According to hybrid DFT (HSE06), Li2MnIrO6 (C2) has a computed least direct gap of 2.00 eV.
According to hybrid DFT (HSE06), CuCr₂WO₈ (Cmmm) has a computed least direct gap of 0.07 eV.
At the r2SCAN+rVV10 level, K₃TlIn₂I₆ (C2/m) shows a computed least direct gap of 2.81 eV and a computed band gap with spin-orbit coupling of 2.63 eV.
At the hybrid DFT (HSE06) level, Rb₃NaAu₂Bi₂ (Pm) shows a computed least direct gap of 1.14 eV, a computed band gap with spin-orbit coupling of 0.75 eV and a computed least direct gap with spin-orbit coupling of 1.06 eV.
According to hybrid DFT (HSE06), Ni₃Mn₂Sb(PO₄)₆ (P1) has a computed least direct gap of 0.76 eV.
According to hybrid DFT (HSE06), C₁₅H₁₃N₃ (P2₁) has a computed least direct gap of 4.62 eV and a computed band gap with spin-orbit coupling of 4.52 eV.
According to GW (G0W0@r2SCAN), La₂(CN₂)₃ (C2/m) has a computed least direct gap of 4.62 eV, a quasiparticle weight at valence top of 0.77, a quasiparticle weight at conduction bottom of 0.82, a computed band gap with spin-orbit coupling of 4.57 eV and a computed least direct gap with spin-orbit coupling of 4.62 eV.
At the hybrid DFT (HSE06) level, FrPbI₂Br (P4/mmm) shows a computed least direct gap of 1.82 eV, a computed band gap with spin-orbit coupling of 0.55 eV and a computed least direct gap with spin-orbit coupling of 0.55 eV.
At the hybrid DFT (HSE06) level, KAg3VSe4 (P-43m) shows a computed least direct gap of 1.61 eV.
At the hybrid DFT (HSE06) level, Ra₂LuO₃Cl (P4/nmm) shows a computed least direct gap of 4.89 eV, a computed band gap with spin-orbit coupling of 4.82 eV and a computed least direct gap with spin-orbit coupling of 4.82 eV.
According to hybrid DFT (HSE06), TlV3O6(SeO3)2 (P63) has a computed least direct gap of 4.05 eV, a computed band gap with spin-orbit coupling of 3.97 eV and a computed least direct gap with spin-orbit coupling of 4.05 eV.
At the hybrid DFT (HSE06) level, Rb₂Si₂S₅ (C2/c) shows a computed least direct gap of 4.38 eV and a computed band gap with spin-orbit coupling of 4.38 eV.
According to hybrid DFT (HSE06), C6H2Br2N2O (P212121) has a computed least direct gap of 2.81 eV and a computed band gap with spin-orbit coupling of 2.70 eV.
At the hybrid DFT (HSE06) level, Ac2CoFeO6 (P4/mmm) shows a computed least direct gap of 2.94 eV and a computed band gap with spin-orbit coupling of 2.78 eV.
At the hybrid DFT (HSE06) level, Na₆Mo₁₀O₃₃ (P1̄) shows a computed least direct gap of 4.51 eV and a computed band gap with spin-orbit coupling of 4.37 eV.
According to DFT (r2SCAN), Li₂SrCl₄ (I4̄2d) has a computed least direct gap of 6.24 eV.
At the hybrid DFT (HSE06) level, C₂H₃CuN₄S (P2₁/c) shows a computed least direct gap of 3.56 eV and a computed band gap with spin-orbit coupling of 3.51 eV.
According to DFT (r2SCAN), Na₂InF₅ (Cmcm) has a computed least direct gap of 5.65 eV.
According to hybrid DFT (HSE06), HfSnO₄ (I4̄m2) has a computed least direct gap of 5.22 eV, a computed band gap with spin-orbit coupling of 4.88 eV and a computed least direct gap with spin-orbit coupling of 5.22 eV.
At the hybrid DFT (HSE06) level, layered LiRhO₂ shows a computed least direct gap of 3.39 eV and a computed band gap with spin-orbit coupling of 3.36 eV.
At the hybrid DFT (HSE06) level, FeRhI6 (P-31m) shows a computed least direct gap of 1.70 eV and a computed band gap with spin-orbit coupling of 1.39 eV.
At the hybrid DFT (HSE06) level, Rb₃OF (C2/c) shows a computed least direct gap of 1.54 eV and a computed band gap with spin-orbit coupling of 1.54 eV.
At the hybrid DFT (HSE06) level, ZrSn₂Cl₈ (C2/m) shows a computed least direct gap of 3.42 eV, a computed band gap with spin-orbit coupling of 3.24 eV and a computed least direct gap with spin-orbit coupling of 3.41 eV.
At the hybrid DFT (HSE06) level, WBr2Cl2 (C2/m) shows a computed least direct gap of 1.15 eV.